Computed values

Compound, Space group, Theory, Result
Nb2TiZr2N5, R3m, r2SCAN meta-GGA, density 7.332 g/cm³; mean distance to the nearest neighbour 2.210 Å; lattice constant a 3.146 Å; lattice constant c 38.54 Å; mean distance from the Nb site to its 6 nearest neighbours 2.227 Å
La2Fe2SiGe3, P1, r2SCAN meta-GGA, density 6.981 g/cm³; mean distance to the nearest neighbour 2.503 Å; lattice constant a 6.135 Å; lattice constant b 6.138 Å; lattice constant c 8.377 Å